## gas-phase dissociative ionization e⁻ + Zr(OMe)4(OMe2) → Zr(OMe)3(OMe2) + OCH3⁺ (rearranged) + 2 e⁻
PBE0-D3(BJ)//ωB97X-D3(BJ) results
remark: not checked against measurements
E_th (thermochemical, 0 K): 11.98 eV

## gas-phase dissociative ionization e⁻ + NiMe2(tmeda) → NiMe2⁺ + tmeda + 2 e⁻, tmeda: tetramethylethylenediamine
r2SCAN-D4//ωB97X-D3(BJ) results
remark: not checked against measurements
E_th (thermochemical, 0 K): 9.58 eV

## the gas-phase dissociative ionization e⁻ + SbMe2(NEt2) → SbMe2 + NEt2⁺ (rearranged) + 2 e⁻
B2GP-PLYP-D3(BJ)//ωB97X-D3(BJ) results
remark: not checked against measurements
E_th (thermochemical, 0 K): 7.29 eV

## gas-phase ion-pair formation e⁻ + MgCp(SiMe3) → Mg(SiMe3)⁺ + Cp⁻ + e⁻
r2SCAN-D4//ωB97X-D3(BJ) results
remark: not checked against measurements
E_th (thermochemical, 0 K): 7.65 eV